DFT results

Q: What does r²SCAN+SOC give for the (001) face of Ag8In (I4/mmm) (8.3 Å thick film)?
A: The WF is 4.3 eV.

Task: estimate the MGGAC result for the (110) face of HfZr3Au2 (P4mm) (6.9 Å thick film).
Answer: WF 3.9 eV